When NiCuSe2S2 [P2/m, monoclinic] is calculated with optB88-vdW, the average DOS within approximately ±0.2 eV of the Fermi level is 0.541 states/eV per atom. When a sheet of SnSeTe is calculated with PW91, the average DOS within approximately ±0.2 eV of the Fermi level is 0.390 states/eV per atom. When MnAgP [P-62m, hexagonal] is calculated with DFT-PBE (remark: not the ground state), the average DOS within approximately ±0.2 eV of the Fermi level is 0.823 states/eV per atom, the spin polarization near the Fermi level is -29.29 % and the largest on-site spin moment is 3.916 μ_B. We ran DFT-PBE on L12 Pt3Sn and found that its average DOS within approximately ±0.2 eV of the Fermi level is 0.298 states/eV per atom, its mean magnitude of the group velocity on the Fermi surface is 2.997 10⁵ m/s, its VRH shear modulus G is 59.99 GPa, its Hill-averaged Young's modulus is 163.6 GPa, its c11 is 266.1 GPa and its c12 is 166.4 GPa. We ran DFT-PBE on Ru3Pt2Ni3 [P4mm] (on the lattice of Fe3Pt2Ni3) and found that its average DOS within approximately ±0.2 eV of the Fermi level is 1.169 states/eV per atom. We ran DFT (LDA) on B1 tantalum monocarbide and found that its average DOS within approximately ±0.2 eV of the Fermi level is 0.325 states/eV per atom and its mean magnitude of the group velocity on the Fermi surface is 9.336 10⁵ m/s. When Pd6TlBBi [P-6, hexagonal] is calculated with LAK, the average DOS within approximately ±0.2 eV of the Fermi level is 0.334 states/eV per atom. We ran DFT-PBE on AgAlTe2 [R-3m] (on the lattice of AuAlTe2) and found that its average DOS within approximately ±0.2 eV of the Fermi level is 0.330 states/eV per atom and its mean magnitude of the group velocity on the Fermi surface is 5.376 10⁵ m/s. When MgN2 [I4/mmm, tetragonal] is calculated with DFT (LDA), the average DOS within approximately ±0.2 eV of the Fermi level is 0.515 states/eV per atom and the mean magnitude of the group velocity on the Fermi surface is 4.267 10⁵ m/s. When Hf4C3N [R-3m, rhombohedral] (+1% biaxial strain in the (0001) plane) is calculated with revPBE, the average DOS within approximately ±0.2 eV of the Fermi level is 0.146 states/eV per atom. We ran DFT-PBE on Pt3NiSi4 [Pm] and found that its average DOS within approximately ±0.2 eV of the Fermi level is 0.263 states/eV per atom. We ran DFT-PBEsol on MoRu2Ir2Al4 [P3m1, trigonal] and found that its average DOS within approximately ±0.2 eV of the Fermi level is 0.745 states/eV per atom. We ran DFT-PBE on TiIn [P4/mmm, tetragonal] (-0.75% uniaxial strain along [100]) and found that its average DOS within approximately ±0.2 eV of the Fermi level is 0.837 states/eV per atom, its mean magnitude of the group velocity on the Fermi surface is 3.567 10⁵ m/s, its E_strain is 0.499 meV/atom and its applied uniaxial stress (σ > 0 for tension) is -1.063 GPa. When WC-type tungsten mononitride is calculated with DFT-r2SCAN, the average DOS within approximately ±0.2 eV of the Fermi level is 0.494 states/eV per atom and the mean magnitude of the group velocity on the Fermi surface is 7.288 10⁵ m/s. When MgAuGa [P-62m, hexagonal] (+2% biaxial strain in the (11-20) plane) is calculated with DFT (LDA), the average DOS within approximately ±0.2 eV of the Fermi level is 0.322 states/eV per atom. We ran DFT-PBE on Hf2ZrNb2N5 [Immm, orthorhombic] (+0.75% biaxial strain in the (001) plane) (remark: doubtful: the k-mesh, or the interpolation on it, may be too coarse) and found that its average DOS within approximately ±0.2 eV of the Fermi level is 0.452 states/eV per atom.